Relaxed structures from a DFT study of CH3OH adsorbed on Ru(0001) precovered with 5.9 CO per nm²

They can include metastable forms and reference structures, such as a clean host or a free molecule. Learned potentials proposed many of the starting structures, and made any amorphous part.

A slab (C7H4O7Ru64), relaxed in rev-vdW-DF2 with the first 32 atoms held:
82
Lattice="10.8425 0 0 -5.4212 9.3898 0 0 0 22.5" pbc="T T F"
Ru 0 1.565 6
Ru 2.711 1.565 6
Ru 5.421 1.565 6
Ru 8.132 1.565 6
Ru -1.355 3.912 6
Ru 1.355 3.912 6
Ru 4.066 3.912 6
Ru 6.777 3.912 6
Ru -2.711 6.26 6
Ru 0 6.26 6
Ru 2.711 6.26 6
Ru 5.421 6.26 6
Ru -4.066 8.607 6
Ru -1.355 8.607 6
Ru 1.355 8.607 6
Ru 4.066 8.607 6
Ru 1.355 0.783 8.138
Ru 4.066 0.783 8.138
Ru 6.777 0.783 8.138
Ru 9.487 0.783 8.138
Ru 0 3.13 8.138
Ru 2.711 3.13 8.138
Ru 5.421 3.13 8.138
Ru 8.132 3.13 8.138
Ru -1.355 5.477 8.138
Ru 1.355 5.477 8.138
Ru 4.066 5.477 8.138
Ru 6.777 5.477 8.138
Ru -2.711 7.825 8.138
Ru 0 7.825 8.138
Ru 2.711 7.825 8.138
Ru 5.421 7.825 8.138
Ru -0.005 1.559 10.241
Ru -4.059 8.599 10.244
Ru 5.428 1.545 10.255
Ru 2.727 1.569 10.256
Ru 8.126 1.568 10.257
Ru -1.347 3.898 10.294
Ru 1.355 3.907 10.292
Ru 4.062 3.913 10.26
Ru 6.799 3.918 10.256
Ru 0.011 6.247 10.261
Ru 5.415 6.246 10.257
Ru -2.706 6.266 10.269
Ru 2.719 6.268 10.281
Ru -1.367 8.607 10.259
Ru 1.378 8.602 10.259
Ru 4.072 8.593 10.251
Ru 4.072 0.786 12.311
Ru 6.772 0.796 12.312
Ru 2.721 3.13 12.311
Ru 4.056 5.463 12.312
Ru 6.78 5.483 12.313
Ru -2.704 7.8 12.316
Ru 2.71 7.811 12.322
Ru 1.389 0.803 12.43
Ru 9.448 0.762 12.415
Ru 0.024 3.098 12.372
Ru 5.431 3.125 12.445
Ru 8.122 3.128 12.408
Ru -1.37 5.524 12.371
Ru 1.386 5.468 12.385
Ru -0.005 7.844 12.434
Ru 5.428 7.77 12.442
C -1.359 3.958 13.733
C 9.127 0.726 14.286
C 1.565 0.951 14.304
C 5.439 3.158 14.331
C 5.465 7.442 14.302
C -0.089 8.032 14.314
O 1.305 5.408 14.608
O -1.147 4.033 14.928
H 0.458 4.982 14.891
H 2.542 3.817 15.242
H 3.281 5.458 15.188
O 8.951 0.695 15.429
C 2.375 4.89 15.434
O 5.48 7.251 15.447
O 1.659 1.045 15.456
O 5.43 3.188 15.49
O -0.141 8.146 15.466
H 2.114 5.049 16.489

A slab (C7H4O7Ru64), relaxed in rev-vdW-DF2 with the first 32 atoms held:
82
Lattice="10.8425 0 0 -5.4212 9.3898 0 0 0 22.5" pbc="T T F"
Ru 0 1.565 6
Ru 2.711 1.565 6
Ru 5.421 1.565 6
Ru 8.132 1.565 6
Ru -1.355 3.912 6
Ru 1.355 3.912 6
Ru 4.066 3.912 6
Ru 6.777 3.912 6
Ru -2.711 6.26 6
Ru 0 6.26 6
Ru 2.711 6.26 6
Ru 5.421 6.26 6
Ru -4.066 8.607 6
Ru -1.355 8.607 6
Ru 1.355 8.607 6
Ru 4.066 8.607 6
Ru 1.355 0.783 8.138
Ru 4.066 0.783 8.138
Ru 6.777 0.783 8.138
Ru 9.487 0.783 8.138
Ru 0 3.13 8.138
Ru 2.711 3.13 8.138
Ru 5.421 3.13 8.138
Ru 8.132 3.13 8.138
Ru -1.355 5.477 8.138
Ru 1.355 5.477 8.138
Ru 4.066 5.477 8.138
Ru 6.777 5.477 8.138
Ru -2.711 7.825 8.138
Ru 0 7.825 8.138
Ru 2.711 7.825 8.138
Ru 5.421 7.825 8.138
Ru 0.005 1.542 10.26
Ru 2.71 1.579 10.258
Ru 5.423 1.561 10.254
Ru 8.145 1.575 10.263
Ru -1.354 3.907 10.255
Ru 1.359 3.921 10.274
Ru 4.057 3.903 10.265
Ru 6.797 3.906 10.263
Ru 0.017 6.246 10.28
Ru 5.427 6.237 10.252
Ru -2.719 6.265 10.262
Ru 2.728 6.265 10.283
Ru -4.044 8.611 10.251
Ru -1.34 8.59 10.255
Ru 1.352 8.596 10.262
Ru 4.055 8.612 10.252
Ru 1.357 0.771 12.309
Ru 9.493 0.769 12.316
Ru 2.715 3.124 12.316
Ru 8.131 3.13 12.326
Ru 4.068 5.485 12.308
Ru 6.782 5.486 12.314
Ru -2.72 7.823 12.308
Ru 0.006 7.829 12.318
Ru 2.716 7.823 12.307
Ru 4.039 0.76 12.446
Ru 6.808 0.771 12.439
Ru -0.004 3.08 12.438
Ru 5.422 3.161 12.44
Ru -1.389 5.495 12.438
Ru 1.384 5.496 12.375
Ru 5.424 7.822 12.451
C 3.807 0.611 14.316
C 7.059 0.687 14.307
C 0.005 2.799 14.291
C 5.351 3.486 14.302
C -1.569 5.668 14.302
C 5.427 7.835 14.335
O 1.628 5.43 14.608
H 0.993 4.809 15.015
H 2.582 7.195 15.055
O 5.302 3.671 15.446
H 0.824 7.198 15.441
O 3.682 0.522 15.465
O 7.198 0.63 15.458
O 0.032 2.698 15.453
O -1.628 5.76 15.46
C 1.749 6.603 15.456
O 5.417 7.84 15.495
H 1.986 6.281 16.479

A slab (C7H4O7Ru64), relaxed in rev-vdW-DF2 with the first 32 atoms held:
82
Lattice="10.8425 0 0 -5.4212 9.3898 0 0 0 22.5" pbc="T T F"
Ru 0 1.565 6
Ru 2.711 1.565 6
Ru 5.421 1.565 6
Ru 8.132 1.565 6
Ru -1.355 3.912 6
Ru 1.355 3.912 6
Ru 4.066 3.912 6
Ru 6.777 3.912 6
Ru -2.711 6.26 6
Ru 0 6.26 6
Ru 2.711 6.26 6
Ru 5.421 6.26 6
Ru -4.066 8.607 6
Ru -1.355 8.607 6
Ru 1.355 8.607 6
Ru 4.066 8.607 6
Ru 1.355 0.783 8.138
Ru 4.066 0.783 8.138
Ru 6.777 0.783 8.138
Ru 9.487 0.783 8.138
Ru 0 3.13 8.138
Ru 2.711 3.13 8.138
Ru 5.421 3.13 8.138
Ru 8.132 3.13 8.138
Ru -1.355 5.477 8.138
Ru 1.355 5.477 8.138
Ru 4.066 5.477 8.138
Ru 6.777 5.477 8.138
Ru -2.711 7.825 8.138
Ru 0 7.825 8.138
Ru 2.711 7.825 8.138
Ru 5.421 7.825 8.138
Ru 0.015 6.248 10.245
Ru 4.073 8.598 10.248
Ru 5.428 1.541 10.257
Ru 0.008 1.558 10.269
Ru 2.734 1.567 10.255
Ru 8.128 1.567 10.269
Ru -1.341 3.89 10.278
Ru 1.354 3.9 10.292
Ru 4.064 3.909 10.265
Ru 6.801 3.911 10.258
Ru 5.431 6.235 10.255
Ru -2.71 6.271 10.257
Ru 2.715 6.264 10.283
Ru -4.059 8.602 10.252
Ru -1.367 8.597 10.255
Ru 1.379 8.606 10.262
Ru 4.082 0.773 12.313
Ru 6.771 0.791 12.316
Ru 2.726 3.144 12.316
Ru 8.113 3.119 12.318
Ru 1.388 5.479 12.319
Ru 4.039 5.457 12.318
Ru 6.781 5.46 12.31
Ru -2.701 7.817 12.317
Ru 2.712 7.795 12.325
Ru 1.408 0.779 12.425
Ru 9.451 0.775 12.429
Ru 0.019 3.135 12.385
Ru -1.379 5.477 12.418
Ru 0.019 7.835 12.443
Ru 5.426 7.758 12.434
Ru 5.427 3.12 12.454
C 1.732 0.694 14.275
C 9.105 0.738 14.275
C 5.38 3.148 14.34
C -1.79 5.473 14.264
C 5.422 7.381 14.288
C 0.165 8.002 14.319
O 0.022 3.217 14.634
H -0.101 2.332 15.025
H 0.996 4.981 15.043
H 1.988 3.511 15.348
O 1.883 0.662 15.43
O 8.957 0.737 15.431
C 0.982 3.952 15.43
O -2.021 5.484 15.402
O 5.42 7.173 15.429
O 5.34 3.17 15.499
O 0.255 8.088 15.472
H 0.646 3.96 16.476
